With r²SCAN on HSE06 geometries, we obtain for O on C's site next to a vacancy of C in 3C-SiC (space group F-43m) (3C polytype, charge +1, spin 1/2, about Cs symmetry, nucleus: C with 4 Si at 1.86 to 1.91 Å, 1.88 Å from the atom with the most spin, mean of 2 alike) (remark: in a test radical the isotropic part was over 25% off the all-electron value) a ¹³C isotropic hyperfine parameter a_iso of 13.5 MHz and an axial component b of the carbon-13 hyperfine tensor (A∥ = a + 2b) of 2.19 MHz.